compound & space group & case & theory & remark & substitution energy [eV] \\
\hline
Ba2LaO6Ta & R-3, #148 & platinum substitutional on tantalum, 1 in 4 & WC & doubtful: it includes the strain energy of another functional's geometry & 9.18 \\
CInNi3 & R-3m, #166 & chlorine substitutional on carbon, 1 in 7 & HSE06 & doubtful: it includes the strain energy of another functional's geometry & 0.74 \\
TiSn3S8 & P3m1 & Sb substituting for S (site 7 of 8), 1 in 24 & SevenNet-l3i5 (machine-learned potential) & doubtful: it includes the strain energy of another functional's geometry & 1.43 \\
cooperite (PtS) & - & sodium substitutional on platinum, 1 in 16 & optB88-vdW & doubtful: it includes the strain energy of another functional's geometry & -0.54 \\
Mn3NSn & Pm-3m, #221 & carbon substitutional on nitrogen, 1 in 7 & PBEsol & - & 0.67 \\
Ba5Bi2O2 & P4/mmm, #123 & arsenic substitutional on bismuth (12-fold site), 1 in 8 & HSE06 & doubtful: it includes the strain energy of another functional's geometry & 0.24 \\
InAl4P3Sb2 & R3m & Sn substituting for In, 1 in 4 & HSE06 & - & 1.51 \\
Br6Fr2ScTl & Fm-3m, #225 & chlorine substitutional on bromine, 1 in 24 & PET-MAD-S 1.6 (machine-learned potential) & - & -0.41 \\
MoN & P3m1 & V substituting for Mo, 1 in 18 & PBEsol & - & -1.89 \\
Hf2InNb2 & I4/mmm, #139 & silver substitutional on indium, 1 in 5 & vdW-DF2 & doubtful: it includes the strain energy of another functional's geometry & 0.00 \\
BCo2 & I4/mcm, #140 & aluminum substitutional on boron, 1 in 8 & r2SCAN & - & 1.62 \\
C2SiTi3 & P63/mmc, #194 & sulfur substitutional on carbon, 1 in 16 & r2SCAN & - & 0.39 \\
Pb3Se4Sn & Pmn21, #31 & antimony substitutional on lead (site 1 of 2), 1 in 12 & r2SCAN & doubtful & 1.46 \\
AuS2Tl & P4/mbm, #127 & cobalt substitutional on gold, 1 in 8 & MACE-MPA-0 (machine-learned potential) & - & -0.06 \\
NPtSbSr2 & P4/mmm, #123 & yttrium substitutional on strontium, 1 in 12 & mBEEF & doubtful: it includes the strain energy of another functional's geometry & -0.04 \\
Al2BaS2Se2 & Cccm, #66 & arsenic substitutional on sulfur, 1 in 8 & SevenNet-0 (machine-learned potential) & - & 2.15 \\
Al2N3Sc & Cm, #8 & magnesium substitutional on scandium (site 2 of 2), 1 in 6 & PBEsol & - & 3.54 \\
δ-NW & P-6m2, #187 & bismuth substitutional on tungsten, 1 in 18 & AM05 & doubtful: it includes the strain energy of another functional's geometry & 4.35 \\
As3La2Pd4Te & C222, #21 & lead substitutional on arsenic (5-fold site), 1 in 9 & PET-OMat-S (machine-learned potential) & - & 1.07 \\
AlAs2Ga3P2 & Amm2, #38 & antimony substitutional on arsenic, 1 in 8 & HSE06 & - & 0.87 \\
Pd2Ti & I4/mmm, #139 & nickel substitutional on palladium, 1 in 18 & optPBE-vdW & - & 0.39 \\
Rh3Ti & Pm-3m, #221 & zinc substitutional on rhodium, 1 in 24 & PET-OMat-S (machine-learned potential) & - & -0.02 \\
As4Co2Pd2Ti3 & Pm, #6 & iridium substitutional on palladium (10-fold site), 1 in 6 & LDA & doubtful: it includes the strain energy of another functional's geometry & 0.66 \\
Ga2Sn3Sr3 & P21/m, #11 & indium substitutional on tin (9-fold site), 1 in 12 & OFR2 & doubtful: it includes the strain energy of another functional's geometry & 0.30 \\